Calculated properties

1. zinc-blende cadmium sulfide, La-on-Cd substitution: r2SCAN with HSE06 band edges + a hydrogenic model with r2SCAN's band mass (remark: less sure for a partly filled d or f shell; this method missed its lab check) (+/0) donor level above the valence band 2.08 eV, donor ionization energy (+/0) 0.03 eV
2. beta-gallium oxide, As-on-O substitution, O site in a shell of 4 Ga, mean radius 2.01 Å, charge states +5 and +4 with net moments of 0 μB and 1 μB respectively: r2SCAN (remark: it has rearranged away from the named sites; the same atoms are lower as another defect; one charge is never the lowest (negative U); an unsure charge correction; this method missed its lab check) (5+/4+) transition level above the valence band 1.48 eV, (5+/4+) transition level below the conduction band 1.54 eV
3. hexagonal gallium nitride, Mn at an interstitial site: r2SCAN with HSE06 band edges (remark: a lower state may be missing; less sure for a partly filled d or f shell; a charge may not be stable; an unsure finite-size correction; the host's gap may be too narrow) (3+/2+) triple donor level above the valence band 0.15 eV, (3+/2+) triple donor level below the conduction band 3.06 eV
4. InGaZnO4 (IGZO) in P2/m, Ga vacancy, no cation disorder, net spin moment per supercell 1 μB in charge state 0 and 0 μB in charge state -1: HSE06 (remark: one charge is never the lowest (negative U); the same atoms are lower as another defect) acceptor ionization energy (0/−) 1.87 eV, (0/−) acceptor level below the conduction band 1.15 eV
5. 4H-SiC in P63mc, Cu on Si's site, on the hexagonal site of Si, net spin 1 μB at charge -2 and 0 μB at charge -3: DD-r2SCAN (2−/3−) triple acceptor level above the valence band 2.93 eV, (2−/3−) triple acceptor level below the conduction band 0.57 eV
6. beta-silicon nitride, N vacancy, on N bonded to 3 Si at 1.74 Å on average, magnetization 1 μB per cell at charge 0 and 0 μB per cell at charge -1, not the lowest-energy form at charge 0: DD-r2SCAN acceptor ionization energy (0/−) 3.67 eV, (0/−) acceptor level below the conduction band 3.28 eV
7. silicon-I, substitutional C dopant next to N at an interstitial site, lowest formation energy configuration for each q: DD-r2SCAN (+/0) donor level above the valence band 0.34 eV, pressure coefficient of the energy separation from the VBM up to the (+1/0) level -13 meV/GPa, ∂(E_CBM − ε(+1/0))/∂P -4 meV/GPa
8. tetragonal BaTiO3 in P4mm, Zr on Ba's site: DD-RSH-CAM (remark: the perfect host is probably unstable at 0 K; less sure for a partly filled d or f shell) (2+/+) double donor level above the valence band 3.58 eV, (2+/+) double donor level below the conduction band 0.78 eV
9. monoclinic ZrO2 in P21/c, Li on Zr's site, net spin 1 μB at charge 0 and 0 μB at charge -1: r2SCAN (remark: this method missed its lab check) acceptor ionization energy (0/−) 0.83 eV, (0/−) acceptor level below the conduction band 3.32 eV
10. m-hafnium oxide, As-on-O substitution, O site in a shell of 3 Hf, mean radius 2.08 Å, charge states +7 and +6 with net moments of 0 μB and 1 μB respectively: r2SCAN (remark: it has rearranged away from the named sites; one charge is never the lowest (negative U); an unsure charge correction; this method missed its lab check) (7+/6+) transition level above the valence band 1.19 eV, (7+/6+) transition level below the conduction band 3.39 eV
11. quartz (silica) in P3221, Si vacancy, net magnetization 0 μB (q = 0), 1 μB (q = -1), metastable geometry for q = 0: HISS (remark: may be a broken-symmetry spin state; one charge is never the lowest (negative U); this method missed its lab check) acceptor ionization energy (0/−) 4.04 eV, (0/−) acceptor level below the conduction band 4.94 eV
12. intralayer Mo interstitial in free-standing monolayer 2H-MoSe2: rev-vdW-DF2 (remark: the same atoms are lower as another defect; such values missed their lab check) (−/2−) double acceptor level above the valence band 2.19 eV, (−/2−) double acceptor level below the conduction band -0.70 eV, ε(-1/-2) vs. vacuum -3.34 eV
13. cubic yttrium oxide, W at an interstitial site: r2SCAN with HSE06 band edges (remark: a lower state may be missing; spin-orbit coupling matters here, and is left out; less sure for a partly filled d or f shell; a charge may not be stable; the host's gap may be too narrow) (2+/+) double donor level above the valence band 3.36 eV, (2+/+) double donor level below the conduction band 2.30 eV
14. O-site N in amorphous In-Zn mixed oxide ([In]:[Zn] = 1:1), oxygen site, original nearest neighbors: Zn 1.93 Å, In 2.11 Å, In 2.13 Å, In 2.62 Å: HSE06 (remark: a learned potential made the glass; not checked against measurements, and a related check on crystals missed; one site in one model) (+/−) transition level above the valence band 1.27 eV
15. 1T-hafnium disulfide, Ga-on-Hf substitution: HSE06 (remark: not checked against measurements) (+/−) transition level above the valence band 0.24 eV, (+/−) transition level below the conduction band 1.59 eV
16. 2H-tungsten diselenide in P63/mmc, Hf-on-W substitution: HSE06 (remark: spin-orbit coupling matters here, and is left out; less sure for a partly filled d or f shell; a lower state may be missing) acceptor ionization energy (0/−) 0.25 eV, (0/−) acceptor level below the conduction band 1.27 eV
17. zinc-blende gallium antimonide in F-43m, Si at an interstitial site: DD-RSH-CAM (remark: an unsure finite-size correction; a lower state may be missing; spin-orbit coupling matters here, and is left out; this method missed its lab check) (2+/0) transition level above the valence band 0.60 eV, (2+/0) transition level below the conduction band 0.42 eV
18. FeSi-type ruthenium monosilicide, As-on-Si substitution: HSE06 (remark: an unsure finite-size correction; spin-orbit coupling matters here, and is left out; a less sure level; this method missed its lab check) (+/0) donor level above the valence band 0.50 eV, donor ionization energy (+/0) 0.25 eV
19. HfZrO4 in P21, B on Hf's site, an ordered alloy: HSE06 (remark: the host's gap may be too narrow; not checked against measurements) (+/−) transition level above the valence band 1.31 eV, (+/−) transition level below the conduction band 4.44 eV
20. Al7BN8 in Cm, Be-on-B substitution, alloy with an ordered atomic arrangement: HSE06 (remark: the host's gap may be too narrow; not checked against measurements) acceptor ionization energy (0/−) 0.77 eV, (0/−) acceptor level below the conduction band 4.29 eV
21. alpha-quartz germanium dioxide, Ga-on-Ge substitution: HSE06 (remark: the host's gap may be too narrow; not checked against measurements) acceptor ionization energy (0/−) 1.62 eV, (0/−) acceptor level below the conduction band 4.24 eV
22. wurtzite aluminum nitride, Ca-on-Al substitution, lowest formation energy configuration for each q: HSE06 (remark: not checked against measurements) acceptor ionization energy (0/−) 1.02 eV, pressure coefficient of the energy separation from the VBM up to the (0/-1) level 3 meV/GPa, ∂(E_CBM − ε(0/-1))/∂P 41 meV/GPa
23. zinc-blende gallium arsenide, W at an interstitial site: HSE06 (remark: a lower state may be missing; spin-orbit coupling matters here, and is left out; less sure for a partly filled d or f shell; a charge may not be stable; this method missed its lab check) (3+/2+) triple donor level above the valence band 0.03 eV, (3+/2+) triple donor level below the conduction band 1.33 eV
24. ordered In0.125Al0.875N in Cm, B at an interstitial site, alloy with an ordered atomic arrangement: G0W0@r2SCAN + r2SCAN relaxation energies (remark: a lower state may be missing; an unsure finite-size correction; the host's gap may be too narrow; not converged with the cell's size; not checked against measurements) (3+/2+) triple donor level above the valence band 2.61 eV